- cubic MgBe3Te4 in P-43m: PET-OMat-S (machine-learned potential) modulus of rigidity (Hill average) 25.41 GPa, aggregate Young's modulus Y (VRH) 64.72 GPa, single-crystal elastic constant C11 72.75 GPa, single-crystal elastic constant C12 35.08 GPa, single-crystal elastic constant C44 31.05 GPa, isotropic Poisson ratio (VRH) 0.274
- tetragonal V5CoGe2 in P-4m2: MACE-MPA-0 (machine-learned potential) modulus of rigidity (Hill average) 80.52 GPa, aggregate Young's modulus Y (VRH) 209.9 GPa, single-crystal elastic constant C11 286.3 GPa, single-crystal elastic constant C12 141.0 GPa, single-crystal elastic constant C13 109.1 GPa, single-crystal elastic constant C33 307.6 GPa
- tetragonal Li2SrCrO4 in I-42m: hybrid DFT (HSE06) cell length a 5.265 Å, lattice constant c 6.773 Å, ρ_calc 3.847 g cm⁻³, nearest-neighbor distance averaged over all atoms 1.922 Å
- trigonal SnMg2S3 in P3m1: PET-OMat-S (machine-learned potential) single-crystal elastic constant C11 38.69 GPa, single-crystal elastic constant C12 57.62 GPa, single-crystal elastic constant C13 29.87 GPa, single-crystal elastic constant C33 73.24 GPa, single-crystal elastic constant C44 -74.16 GPa
- rhombohedral Cs4CrGeBr12 in R-3m, uniaxially strained by +1.5% along [0001]: CHGNet 0.3.0 (machine-learned potential) volume per atom 36.5 Å³ per atom
- trigonal Na2MoF6 in P-31m, under biaxial strain of +1.5% in the (10-10) plane: hybrid DFT (HSE06) largest single-site spin moment (m_max) 1.738 Bohr magnetons
- tetragonal RuPt in P4/mmm, +3.38% shear, axes [001] and [100]: DFT (r2SCAN) calculated bandgap energy 0.00 eV
- hexagonal Fe3Sn in P63/mmc, under biaxial strain of -0.5% in the (10-10) plane: hybrid DFT (HSE06) calculated bandgap energy 0.00 eV